| Compound | Case | Functional | Remark | Effective phonon frequency ħΩ for charge state +1 in the +1/0 configuration coordinate diagram [meV] | Franck–Condon relaxation energy in charge state 0 after a vertical transition from charge state +1 [eV] | Huang–Rhys factor S for relaxation in charge state 0 from the geometry of charge state +1 | Effective phonon frequency ħΩ for charge state 0 in the +1/0 configuration coordinate diagram [meV] | Emission linewidth at 0 K for electron capture by the +1 charge state [eV] |
|---|---|---|---|---|---|---|---|---|
| m-hafnia | (Al(Hf) + H(i)) complex, spin-polarized, total moment 1 μB at charge state +1 and 0 μB at charge state 0 | HSE | the same atoms are lower as another defect; such values missed their lab check | 28 | 1.26 | 35 | 32 | 0.55 |